| compound | case | method | remark | result |
|---|---|---|---|---|
| adsorbate-free Si(001)-(2x1) | band of the Si-H stretch of SiH2 bonded to Ge and Si (one mode per cell) at the reacting site after the step Si2H6(g) → Si2H5* + H* (at the two atoms of one dimer (bare Si and bare Ge)), 2.4 nm² surface cell | rev-vdW-DF2 | not checked against measurements; the product may have lower forms | IR band intensity per simulation cell (electric field along the surface normal) 7.3 km/mol |
| AlN(10-10) passivated with one NH2 group on every outermost Al and one H atom on every outermost N | band of the symmetric N-H stretch of weakly hydrogen-bonded NH2 bonded to Al and Mo (one mode per cell) at the reacting site after the step N-H* + MoO2Cl2 → N-MoO2Cl* + HCl, 0.9 nm² surface cell | rev-vdW-DF2 | not checked against measurements; the product may have lower forms | IR band intensity per simulation cell (electric field along the surface normal) 0.1 km/mol |
| hydroxylated m-HfO2(-111) with 2.3 terminal and 2.3 bridging OH groups per nm² | band of the O-H stretch of hydrogen-bonded OH bonded to two Hf (2 modes per cell) at the reacting site before the step O-H* + HfBr4 → O-HfBr3* + HBr, 1.3 nm² surface cell | r2SCAN+rVV10 | not checked against measurements | IR band intensity per simulation cell (electric field along the surface normal) 75 km/mol |
| hydroxylated (101) face of α-cristobalite SiO2 with 4.9 OH nm⁻² present as single silanols | band of the rock of CH3 bonded to C (mixed with the C-C stretch of CH2 bonded to C and Si; skeletal bend at Si bonded to C, two Cl and O; the lower in wavenumber of 2 such; one mode per cell) at the reacting site after the step O-H* + Si(nPr)Cl3 → O-Si(nPr)Cl2* + HCl, 1.6 nm² surface cell | r2SCAN+rVV10 | not checked against measurements; the product may have lower forms | IR band intensity per simulation cell (electric field along the surface normal) 0.0 km/mol |
| β-Si3N4(0001) with 6.0 NH2/nm² and 6.0 NH/nm² | band of the twist of CH2 bonded to C and N (3 modes per cell) at the reacting site after the step N-H* + Hf(NEtMe)4 → N-Hf(NEtMe)3* + HNEtMe, 1.5 nm² surface cell | DFT (PBEsol) | not checked against measurements; the product may have lower forms; rough, from few k-points | IR intensity per cell summed over both in-plane directions 15 km/mol |
| hydroxylated α-Al2O3(0001), with 15.3 bridging OH per nm² | band of the antisymmetric Mo-F stretch of F bonded to Mo (mixed with the bend of OH bonded to two Al; the higher in wavenumber of 2 such; one mode per cell) at the reacting site after the step O-H* + MoF6 → O-MoF5* + HF, 1.4 nm² cell | DFT (PBEsol) | not checked against measurements; the product may have lower forms; less sure, as it couples to atoms that were held; rough, from few k-points | IR intensity per cell summed over both in-plane directions 180 km/mol |
| hydroxylated MgO(111), with 13.1 bridging OH per nm² | band of the symmetric Mo-O stretch of O bonded to Mo (one mode per cell) at the reacting site after the step O-H* + MoO2Cl2 → O-MoO2Cl* + HCl, 0.9 nm² surface cell | rev-vdW-DF2 | not checked against measurements; the product may have lower forms | IR band intensity per simulation cell (electric field along the surface normal) 18 km/mol |
| hydroxylated wz-ZnO(0001) with 5.6 OH per nm² in bridging positions | band of the O-H stretch of OH bonded to three Zn (one mode per cell) at the reacting site after the step O-H* + MoO2Cl2 → O-MoO2Cl* + HCl, 1.1 nm² surface cell | DFT (PBEsol) | not checked against measurements; the slab has an unscreened polarization field; the product may have lower forms; rough, from few k-points | IR intensity per cell summed over both in-plane directions 32 km/mol |
| Mo(110), with half a layer of O in threefold hollows (2×1) | band of the antisymmetric Mo-O stretch of O bonded to three Mo (the lower in wavenumber of 2 such; 8 modes per cell), 1.1 nm² surface cell | r2SCAN+rVV10 | not checked against measurements | IR band intensity per simulation cell (electric field along the surface normal) 3.1 km/mol |
| Si0.5Ge0.5(100)-(2×1), with one H on each dimer atom | band of the Hf-Si stretch of Si bonded to three Ge and Hf (mixed with the motion of the slab's own bonds; Hf-Cl stretch of Cl bonded to Hf; one mode per cell) at the reacting site after the step Si-H* + HfCl4 → Si-HfCl3* + HCl, 1.2 nm² cell | DFT (PBEsol) | not checked against measurements; one random arrangement of the alloy; the product may have lower forms; less sure, as it couples to atoms that were held; rough, from few k-points | IR intensity per cell summed over both in-plane directions 24 km/mol |
| Ge(100)-(2×1):H,OH (one of each per dimer, OH at the same end of every dimer in a row) | band of the Ge-H stretch of GeH bonded to three Ge (4 modes per cell), 1.3 nm² surface cell | DFT (PBEsol) | not checked against measurements; rough, from few k-points | IR intensity per cell summed over both in-plane directions 150 km/mol |